Simulation summary

ωB97X-D3(BJ) run on gaseous IrH(MeCp)I finished: electric dipole magnitude = 5.99 D
scalar-relativistic r2SCAN run on free pair of neutral helium and lithium atoms, lowest state found, positive when the dipole vector (− to +) points toward Li finished: dipole moment μ at an interatomic distance of 1.2 Å = -3.28 D, dipole moment μ at an interatomic distance of 1.3 Å = -3.33 D, dipole moment μ at an interatomic distance of 1.4 Å = -3.32 D, dipole moment μ at an interatomic distance of 1.5 Å = -3.27 D, dipole moment μ at an interatomic distance of 1.6 Å = -3.18 D, dipole moment μ at an interatomic distance of 1.8 Å = -2.90 D
PBE0-D3(BJ) run on gaseous Sr(MeCp)2 finished: dipole moment of the molecule, μ = 1.90 D, highest occupied molecular orbital (HOMO) energy = -5.81 eV, calculated E_gap (HOMO-LUMO) = 4.86 eV, E_ZPE = 579.4 kJ/mol, S°(298 K) = 494 J/(mol K), harmonic wavenumber of the strongest infrared band = 760 cm-1
ωB97M-V without VV10//ωB97X-D3(BJ) run on gaseous CF3C≡CH, name: 3,3,3-trifluoropropyne finished: permanent dipole moment (PDM) = 2.34 D, average static electronic dipole polarizability = 5.64 Å^3
ωB97X-D3(BJ) run on gaseous Cu(SiH3) finished: electric dipole magnitude = 3.42 D
ωB97X-D3(BJ) run on gaseous MoO2(SiF3)F (remark: a species has a lower, rearranged form) finished: electric dipole magnitude = 1.23 D
PBE0-D3(BJ) run on gaseous Ru(MeCp)(dmpd), dmpd: 2,4-dimethylpentadienyl finished: dipole moment of the molecule, μ = 1.22 D, highest occupied molecular orbital (HOMO) energy = -5.68 eV, calculated E_gap (HOMO-LUMO) = 5.47 eV, E_ZPE = 718.9 kJ/mol, S°(298 K) = 494 J/(mol K), harmonic wavenumber of the strongest infrared band = 3131 cm-1
ωB97M-V without VV10//ωB97X-D3(BJ) run on gaseous NF3, name: nitrogen trifluoride finished: permanent dipole moment (PDM) = 0.21 D, average static electronic dipole polarizability = 2.77 Å^3
rev-vdW-DF2 run on gaseous Sn(C8H4F13S)4 (C8H4F13S has SMILES FC(F)(F)C(F)(F)C(F)(F)C(F)(F)C(F)(F)C(F)(F)CC[S-]), from the crystal with space group C2/c, 2 formula units per primitive cell finished: magnitude of the molecular dipole = 3.50 D, mean distance between bonded tin and sulfur atoms = 2.435 Å
PBE0-D3(BJ) run on gaseous Fe(C2Me2)(CO)4, C2Me2: 2-butyne finished: dipole moment of the molecule, μ = 2.67 D, highest occupied molecular orbital (HOMO) energy = -6.67 eV, calculated E_gap (HOMO-LUMO) = 5.91 eV, E_ZPE = 317.8 kJ/mol, S°(298 K) = 507 J/(mol K), harmonic wavenumber of the strongest infrared band = 2114 cm-1
rev-vdW-DF2 run on gaseous Mn(CO)5H, from the crystal with space group C2/c, 4 formula units per primitive cell finished: magnitude of the molecular dipole = 0.15 D, lowest vibrational frequency in the harmonic approximation = 28 cm-1, mean distance between bonded manganese and carbon atoms = 1.834 Å
PBE0-D3(BJ) run on gaseous Co(EtCp)2 (remark: a ground state's spin is unsure) finished: static dipole moment = 0.59 D, highest occupied molecular orbital energy = -4.26 eV, calculated ΔE_HOMO-LUMO = 3.22 eV, ZPVE = 736.6 kJ/mol, S°(298 K) = 504 J/(mol K)
ωB97M-V without VV10//ωB97X-D3(BJ) run on gaseous PH3, name: phosphine finished: permanent dipole moment (PDM) = 0.53 D, average static electronic dipole polarizability = 4.53 Å^3
ωB97M-V without VV10//ωB97X-D3(BJ) run on gaseous AlH2Cl, name: chlorodihydridoaluminium finished: permanent dipole moment (PDM) = 1.26 D
ωB97M-V without VV10//ωB97X-D3(BJ) run on gaseous IrO2F, name: fluorodioxoiridium finished: permanent dipole moment (PDM) = 0.79 D
ωB97M-V without VV10//ωB97X-D3(BJ) run on gaseous InEtCl, name: chloro(ethyl)indium finished: permanent dipole moment (PDM) = 3.57 D
PBE0-D3(BJ) run on gaseous [AlMe2(NEt2)]2 finished: dipole moment of the molecule, μ = 0.99 D, highest occupied molecular orbital (HOMO) energy = -6.94 eV, calculated E_gap (HOMO-LUMO) = 6.61 eV, E_ZPE = 1119.0 kJ/mol, S°(298 K) = 669 J/(mol K), harmonic wavenumber of the strongest infrared band = 708 cm-1
scalar-relativistic r2SCAN run on free pair of neutral carbon and krypton atoms, lowest state found, positive when the dipole vector (− to +) points toward Kr finished: dipole moment μ at an interatomic distance of 0.4 Å = -0.22 D, dipole moment μ at an interatomic distance of 0.45 Å = -0.83 D, dipole moment μ at an interatomic distance of 0.5 Å = -1.29 D, dipole moment μ at an interatomic distance of 0.6 Å = -1.89 D, dipole moment μ at an interatomic distance of 0.7 Å = 0.73 D, dipole moment μ at an interatomic distance of 0.8 Å = 1.57 D
ωB97X-D3(BJ) run on gaseous Al(OSiH2OSiH2OSiH2OSiH2OCH(CH3)2)(CH3)2 finished: electric dipole magnitude = 4.91 D
PBE0-D3(BJ) run on gaseous YH3 finished: dipole moment of the molecule, μ = 2.59 D, highest occupied molecular orbital (HOMO) energy = -7.07 eV, calculated E_gap (HOMO-LUMO) = 4.99 eV, E_ZPE = 34.2 kJ/mol, S°(298 K) = 244 J/(mol K), harmonic wavenumber of the strongest infrared band = 1444 cm-1
scalar-relativistic r2SCAN run on free pair of neutral titanium and mercury atoms, lowest state found, positive when the dipole vector (− to +) points toward Hg finished: dipole moment μ at an interatomic distance of 2.2 Å = -0.67 D, dipole moment μ at an interatomic distance of 2.4 Å = -0.60 D, dipole moment μ at an interatomic distance of 2.6 Å = -0.61 D
ωB97X-D3(BJ) run on gaseous Mo(SiH3O)2I2 finished: electric dipole magnitude = 1.46 D
PBE0-D3(BJ) run on gaseous RhH(PF3)4 finished: static dipole moment = 0.43 D, highest occupied molecular orbital energy = -7.84 eV, calculated ΔE_HOMO-LUMO = 6.45 eV, ZPVE = 132.1 kJ/mol, S°(298 K) = 630 J/(mol K)
ωB97X-D3(BJ) run on gaseous MoH(CO)2(NO) finished: electric dipole magnitude = 3.24 D
ωB97X-D3(BJ) run on gaseous RhH(CH3O)(acac), acac: acetylacetonate finished: electric dipole magnitude = 3.14 D
ωB97X-D3(BJ) run on gaseous Ga(SiH3)F2 finished: electric dipole magnitude = 3.57 D
PBE0-D3(BJ) run on gaseous InH2Cl finished: dipole moment of the molecule, μ = 2.86 D, highest occupied molecular orbital (HOMO) energy = -8.23 eV, calculated E_gap (HOMO-LUMO) = 6.22 eV, E_ZPE = 33.5 kJ/mol, S°(298 K) = 276 J/(mol K), harmonic wavenumber of the strongest infrared band = 1878 cm-1
PBE0-D3(BJ) run on gaseous MoCl2(OH)3 finished: dipole moment of the molecule, μ = 2.11 D, highest occupied molecular orbital (HOMO) energy = -7.36 eV, calculated E_gap (HOMO-LUMO) = 2.95 eV, E_ZPE = 114.8 kJ/mol, S°(298 K) = 401 J/(mol K), harmonic wavenumber of the strongest infrared band = 631 cm-1
PBE0-D3(BJ) run on gaseous Zr(OMe)3(OEt) finished: dipole moment of the molecule, μ = 0.15 D, highest occupied molecular orbital (HOMO) energy = -7.48 eV, calculated E_gap (HOMO-LUMO) = 7.21 eV, E_ZPE = 508.4 kJ/mol, S°(298 K) = 568 J/(mol K), harmonic wavenumber of the strongest infrared band = 1214 cm-1
scalar-relativistic r2SCAN run on free pair of neutral gallium and ruthenium atoms, lowest state found, positive when the dipole vector (− to +) points toward Ru finished: dipole moment μ at an interatomic distance of 1.3 Å = 1.94 D, dipole moment μ at an interatomic distance of 1.4 Å = 1.73 D, dipole moment μ at an interatomic distance of 1.5 Å = 1.43 D, dipole moment μ at an interatomic distance of 1.6 Å = 1.42 D, dipole moment μ at an interatomic distance of 1.8 Å = 1.49 D, dipole moment μ at an interatomic distance of 2 Å = 1.51 D
PBE0-D3(BJ) run on gaseous Y(NHMe)3 finished: dipole moment of the molecule, μ = 0.53 D, highest occupied molecular orbital (HOMO) energy = -5.75 eV, calculated E_gap (HOMO-LUMO) = 4.64 eV, E_ZPE = 415.4 kJ/mol, S°(298 K) = 464 J/(mol K), harmonic wavenumber of the strongest infrared band = 2975 cm-1
scalar-relativistic r2SCAN run on free pair of neutral calcium and lanthanum atoms, lowest state found, positive when the dipole vector (− to +) points toward La finished: dipole moment μ at an interatomic distance of 1.2 Å = 0.24 D, dipole moment μ at an interatomic distance of 1.3 Å = 0.85 D, dipole moment μ at an interatomic distance of 1.4 Å = 1.03 D, dipole moment μ at an interatomic distance of 1.5 Å = 0.74 D, dipole moment μ at an interatomic distance of 1.6 Å = 0.38 D, dipole moment μ at an interatomic distance of 1.8 Å = -0.22 D